Computed values

NbWAl6 (C2/m, No. 12), (010) slab, 7.7 Å thick film
functional: PET-OMat-S (machine-learned potential)
surface energy: 1.81 J/m^2

CaTi2WO8 (C2/m, No. 12), (110) slab, 14.1 Å thick film
functional: DFT (LDA)
remark: doubtful: it includes the strain energy of another functional's geometry
surface energy: 1.10 J/m^2

BaRh2GaAs (I4mm), (100) surface, 6.3 Å film
functional: DFT-HSE06
remark: doubtful: it includes the strain energy of another functional's geometry
surface energy: 1.16 J/m^2

Mg2PtSn (P4/mmm, No. 123), (110) slab, 8.9 Å thick film
functional: DFT (LDA)
surface energy: 1.09 J/m^2

Nb5Ga3 (I4/mcm), (101) surface, 4.5 Å film
functional: BEEF-vdW
remark: doubtful: it includes the strain energy of another functional's geometry
surface energy: 2.00 J/m^2

YScGa (Pnma, No. 62), (001) slab, 8.2 Å thick film
functional: DFT (LDA)
remark: doubtful: it includes the strain energy of another functional's geometry
surface energy: 1.34 J/m^2

LaZnAsN (R3m, No. 160), (11-20) slab, 7.9 Å thick film
functional: AM05
remark: doubtful: it includes the strain energy of another functional's geometry
surface energy: 0.81 J/m^2

Mg2NiAg (P4/mmm, No. 123), (110) slab, 6.5 Å thick film
functional: mBEEF
remark: doubtful: it includes the strain energy of another functional's geometry
surface energy: 1.10 J/m^2

Ti2Al (P63/mmc), (10-10) surface, 3.9 Å film
functional: PET-OMat-S (machine-learned potential)
surface energy: 2.08 J/m^2

Ag2Cu7 (P-31m, No. 162), (11-20) slab, 4.6 Å thick film
functional: DFT-PBEsol
surface energy: 1.55 J/m^2

Rb2CuCl2Br2 (Cmce, No. 64), (001) slab, 10.7 Å thick film
functional: DFT-PBEsol
surface energy: 0.13 J/m^2

MoPtNi2 (I-4m2, No. 119), (100) slab, 5.4 Å thick film
functional: EAM (force field)
surface energy: 2.15 J/m^2